Computed values

Hf3Nb2C3N2 in No. 139, (001) surface, 11.3 Å slab
functional: HSEsol
mean density of states in a window of roughly ±0.2 eV centred on EF: 0.277 states/eV per atom

La-Au-Ag compound La3Au2Ag3 in No. 157, Au-site Cu, 1 out of 6
functional: r2SCAN+SOC
remark: doubtful: it includes the strain energy of another functional's geometry
substitutional energy: 1.45 eV

calcium indium antimonide (Ca4InSb) in No. 123, (101) surface, 4.3 Å slab
functional: HSE06
remark: doubtful: this k-mesh is coarse for a metal
VBM depth below vacuum: 2.55 eV

In2Ga2SSe3 in No. 6
functional: r2SCAN+D3(BJ)
shear modulus (VRH average): 16.59 GPa
E_Hill: 41.53 GPa
νH: 0.252

titanium sulfide (Ti3S) in No. 63, (010) surface, 9.2 Å slab
functional: PET-MAD-S 1.6 (machine-learned potential)
surface energy σ: 2.09 J/m2

Sc6Te3SeS2 in No. 12
functional: r²SCAN
mean density of states in a window of roughly ±0.4 eV centred on EF: 0.464 states/eV per atom

InGaSSe in P3m1, sheet, 1 layer
functional: PBEsol+D3(BJ)
remark: doubtful
electron affinity χ: 4.37 eV

titanium indium nitride (Ti2InN) in No. 194, Ti-site Nb, 1 out of 16
functional: PET-OMAD-S (machine-learned potential)
substitutional energy: 1.01 eV

CoC4N2H4Cl2 in No. 65
functional: rVV10
magnetic moment per atom: 0.08 μ_B/atom

Heusler ScNi2Ga, (110) surface, 8.4 Å slab
functional: HSE06
mean density of states in a window of roughly ±0.2 eV centred on EF: 0.488 states/eV per atom

Mg-Ag-Sn compound MgAgSn in No. 216
functional: PBEsol
mean density of states in a window of roughly ±0.4 eV centred on EF: 0.335 states/eV per atom

barium bismuth iodide (Ba2BiI) in No. 166, Ba-site Ca, 1 out of 14
functional: r2SCAN+SOC
substitutional energy: 0.60 eV